{"formula": "antifluorite lithium selenide", "case": "(111)-oriented surface, thickness t = 13.7 Å", "xc": "HSE06", "calculated band gap [eV]": 4.02}